compound; case; method; mean bond length from Au to the ligand's carboxyl O [Å]; mean bond length from Au to water [Å]; number of hydrogen bonds donated to the outer waters; number of hydrogen bonds accepted from the outer waters
aqueous [Au(C2O4)(H2O)]⁻; "linear, singlet, ligand bound by 1 carboxyl O; ligand, in any protonation state: oxalate"; B3LYP-D4/C-PCM with 12 explicit outer waters; 2.039; 2.057; 2; 5
aqueous [Au(C2H3O2)(H2O)3]²⁺; "square planar, singlet, ligand bound by 1 carboxyl O; ligand, in any protonation state: acetate"; B3LYP-D4/C-PCM with 12 explicit outer waters; 1.997; 2.005; 5; 1